Calculated properties

With ωB97M-V/SMD//B3LYP-D4, we obtain for the second intermediate in the aqueous cleavage of the Si-Ge bond of SiH2(GeH3)-GeH3 (a cluster model of SiGe) by OH⁻ (6 further explicit waters, etchant at 1 mol/L, associative path; at this point: with the bond broken and a new group on the center) a q_IAO(central Si) of 0.88 e, a q_IAO(leaving Ge) of -0.34 e and a Wiberg bond index of the newly formed Si–O bond of 0.74. With ωB97M-V/SMD//B3LYP-D4, we obtain for the second transition state of aqueous Si-Si bond rupture by H2O in Si(SiH3)(OH)2-SiH3, modelling silicon (4 further explicit waters, in pure water, direct path with no adduct; at this point: H transfer) a q_IAO(central Si) of 1.54 e and a q_IAO(leaving Si) of -0.11 e. Calculations on the second intermediate in the aqueous cleavage of the Si-H bond of SiH2(OH)-H by F⁻ (3 further explicit waters, etchant at 1 mol/L, associative path; at this point: with the bond broken and a new group on the center) with ωB97M-V/SMD//B3LYP-D4 yield a q_IAO(central Si) of 1.45 e, a q_IAO(leaving H) of -0.61 e and a Wiberg bond index of the newly formed Si–F bond of 0.60. Calculations on the third transition state in the aqueous cleavage of the Si-Si bond of SiH2-Si on an edge of a ten-atom cage cut from silicon and capped with H, as on a (100) face (a cluster model of silicon) by OH⁻ with N(CH3)4⁺ (3 further explicit waters, etchant at 1 mol/L, its parts already together, associative path; at this point: H transfer) with ωB97M-V/SMD//B3LYP-D4 yield a q_IAO(central Si) of 0.86 e and a q_IAO(leaving Si) of -0.19 e. Calculations on the second intermediate in the aqueous cleavage of the Si-H bond of Si(OSiH3)(SiH3)2-H (a cluster model of silicon's native oxide) by OH⁻ with N(CH3)4⁺ (3 further explicit waters, etchant at 1 mol/L, its parts already together, associative path; at this point: with the bond broken and a new group on the center) with ωB97M-V/SMD//B3LYP-D4 yield a q_IAO(central Si) of 1.06 e and a q_IAO(leaving H) of -0.48 e. With ωB97M-V/SMD//B3LYP-D4, we obtain for the third transition state in the aqueous cleavage of the Si-Si bond of Si(OH)3-SiH2PH2 (a cluster model of phosphorus-doped silicon) by HF (3 further explicit waters, etchant at 1 mol/L, associative path; at this point: H transfer) a q_IAO(central Si) of 2.00 e and a q_IAO(leaving Si) of -0.05 e. Calculations on the third transition state in the aqueous cleavage of the Si-H bond of SiH-H on an edge of a ten-atom cage cut from silicon and capped with H, as on a (100) face (a cluster model of silicon) by OH⁻ with N(CH3)4⁺ (3 further explicit waters, etchant at 1 mol/L, its parts already together, associative path; at this point: H transfer) with ωB97M-V/SMD//B3LYP-D4 yield a q_IAO(central Si) of 0.75 e and a q_IAO(leaving H) of -0.43 e. With ωB97M-V/SMD//B3LYP-D4, we obtain for the second reaction intermediate of Si-Ge bond breaking in the wet etching of SiGe by aqueous OH⁻ (cluster model Si(OH)3-Ge(SiH3)3) (3 further explicit waters, etchant at 1 mol/L, associative path; at this point: with the bond broken and a new group on the center) a q_IAO(central Si) of 1.94 e and a q_IAO(leaving Ge) of -0.61 e. With ωB97M-V/SMD//B3LYP-D4, we obtain for the third intermediate in the aqueous cleavage of the Si-Si bond of SiH3-SiH3 (a cluster model of silicon) by F⁻ (4 further explicit waters, etchant at 1 mol/L, associative path; at this point: with the bond broken and a new group on the center) a q_IAO(central Si) of 1.06 e and a q_IAO(leaving Si) of -0.29 e. Calculations on the third transition state of the wet etch of Si by aqueous OH⁻, for cleavage of the Si-Si bond of the cluster SiH(SiH3)2-SiH3 (6 further explicit waters, etchant at 1 mol/L, associative path; at this point: H transfer) with ωB97M-V/SMD//B3LYP-D4 yield a q_IAO(central Si) of 0.68 e and a q_IAO(leaving Si) of -0.03 e. Calculations on the third transition state in the aqueous cleavage of the Si-Ge bond of SiH(OH)2-GeH3 (a cluster model of SiGe) by HF2⁻ with NH4⁺ (3 further explicit waters, etchant at 1 mol/L, its parts already together, associative path; at this point: H transfer) with ωB97M-V/SMD//B3LYP-D4 yield a q_IAO(central Si) of 1.73 e and a q_IAO(leaving Ge) of -0.16 e. With ωB97M-V/SMD//B3LYP-D4, we obtain for the second intermediate in the aqueous cleavage of the Si-Ge bond of Si(GeH3)(OH)2-GeH3 (a cluster model of SiGe) by HF (2 further explicit waters, etchant at 1 mol/L, associative path; at this point: with the bond broken and a new group on the center) a q_IAO(central Si) of 1.60 e, a q_IAO(leaving Ge) of -0.33 e and a Wiberg bond index of the newly formed Si–F bond of 0.61. With ωB97M-V/SMD//B3LYP-D4, we obtain for the second transition state in the aqueous cleavage of the Si-Si bond of SiH(OH)-Si on an edge of a ten-atom cage cut from silicon and capped with H, as on a (100) face (a cluster model of silicon) by water (helped by NH3) (3 further explicit waters, etchant at 1 mol/L, direct path with no adduct; at this point: H transfer) a q_IAO(central Si) of 1.22 e and a q_IAO(leaving Si) of -0.17 e. With ωB97M-V/SMD//B3LYP-D4, we obtain for the second intermediate (Int2) in aqueous F⁻ cleavage of the Si-Si bond in the SiH2(SiH3)-SiH3 silicon cluster model (2 further explicit waters, etchant at 1 mol/L, associative path; at this point: with the bond broken and a new group on the center) a q_IAO(central Si) of 0.89 e, a q_IAO(leaving Si) of -0.30 e and a Wiberg bond index of the newly formed Si–F bond of 0.54. Calculations on the second intermediate in the HF2⁻-mediated aqueous cleavage of the Si-Si bond of the silicon model cluster Si(OH)3-SiF3 (3 further explicit waters, etchant at 1 mol/L, associative path; at this point: with the bond broken and a new group on the center) with ωB97M-V/SMD//B3LYP-D4 yield a q_IAO(central Si) of 2.00 e, a q_IAO(leaving Si) of 0.97 e and a Wiberg bond index of the newly formed Si–F bond of 0.61. Calculations on the fourth transition state in the aqueous cleavage of the Si-Si bond of Si(SiH3)F2-SiH3 (a cluster model of silicon) by HF2⁻ (4 further explicit waters, etchant at 1 mol/L, associative path; at this point: 2 H transfers) with ωB97M-V/SMD//B3LYP-D4 yield a q_IAO(central Si) of 1.67 e and a q_IAO(leaving Si) of -0.24 e.